Calculated properties

| Crystal | Case | Functional | Remark | Energy relative to AbA BccB stacking [meV per unit cell] | Vertical distance between the nearest atomic planes of adjacent layers [Å] | Electrostatic potential of the top vacuum region relative to the bottom one [mV] |
|---|---|---|---|---|---|---|
| bilayer of GaSe-type Ga2SSe (S-Ga-Ga-Se from the bottom) on H-MoTe2 with its upper layer shifted 5/12 of the cell's long diagonal from AbA AbbA stacking | sites lettered from the bottom, anions in capitals, strained to a common lattice, AbA BccB is at 1/3 | r2SCAN+rVV10 | not checked against measurements | 10.10 | 3.440 | 231.9 |